DFT results

r²SCAN+rVV10 gives TlBi(PO4)2 in No. 12 a density of 6.24 g/cm³, an energy above competing phases of 37 meV/atom and a cohesive energy of 4.84 eV/atom.
PBE gives KLa2Pa2As5 in No. 166 a density of 6.68 g/cm³, an energy above competing phases of 5 meV/atom, a cohesive energy of 4.96 eV/atom and a states at Fermi level of 0.95 per eV per atom.
r2SCAN predicts that Y2Cu2In in No. 127 has a density of 6.61 g/cm³, a cohesive energy of 4.12 eV/atom and a states at Fermi level of 0.80 per eV per atom.
PBE gives BaLa3 in No. 221 a density of 5.66 g/cm³, an energy above competing phases of 151 meV/atom, a cohesive energy of 3.50 eV/atom and a states at Fermi level of 1.99 per eV per atom.